{"compound": "the reaction MoO2(C2H4)F* → MoO2F* + C2H4* on Mo(110)", "method": "rev-vdW-DF2", "TS Mo···C distance (bond cleavage) [angstrom]": 3.31, "magnitude of the TS imaginary frequency with the slab atoms held fixed [1/cm]": 65, "q_Bader(ads) at the TS [e]": -2.29, "ZPE(TS) − ZPE(reactant state) [eV]": -0.01}